Calculations on Cd$_2$ZnTe$_2$Se (Imm2) with r2SCAN+rVV10 yield a ΔH$_f$ of -0.58 eV/atom. With r2SCAN+U, we obtain for cesium cobalt oxide (CsCoO$_2$) (Cmce) a ΔH$_f$ of -1.41 eV/atom.